DFT results

At the r2SCAN with independent particles and HSE06's gap, where absorption reaches 1 per μm level, trigonal Ba$_{3}$MgNbO$_{9}$Ta in P3m1 (gap: HSE06, wavelength: 589, thickness: 500) (remark: by direct transitions alone, 0.36 eV above the indirect gap) shows a photon energy at which absorption reaches 1 per μm of 4.88 eV.

At the r2SCAN level, the (100) face of orthorhombic Ho$_{2}$Rh$_{3}$Sn$_{5}$ in Cmc2$_{1}$ shows a work function of 4.29 eV.

According to HSE06, on the structure from r2SCAN, of the electrons alone, at long wavelengths, monoclinic HfO$_{6}$Si$_{2}$ in C2/c has a birefringence in HSE06 of 0.042 and a refractive index in HSE06 of 1.673.

According to r2SCAN, hexagonal AlC$_{2}$Cr$_{2}$Ti in P6$_{3}$/mmc has a density of 5.04 g/cm³, an energy above competing phases of -10 meV/atom, a cohesive energy of 5.51 eV/atom and a states at Fermi level of 0.37 per eV per atom. Measurements on it find a density of 5.04 g/cm³ (ceramic).

According to r2SCANh, orthorhombic La$_{3}$O$_{7}$Sb in Cmcm has a volume of 14.9 Å³/atom.

According to r2SCAN+U, orthorhombic MoO$_{7}$Y$_{3}$ in C222$_{1}$ has an energy of formation of -3.39 eV/atom.

At the HSE06, on the structure from r2SCAN+U, of the electrons alone, at long wavelengths level, monoclinic O$_{7}$P$_{2}$V in P2$_{1}$ shows a refractive index in HSE06 of 1.827 and a birefringence in HSE06 of 0.156.

At the r2SCAN level, the (101) face of tetragonal Be$_{2}$CuGaS$_{4}$ in I-42m shows a surface energy of 0.71 J/m2.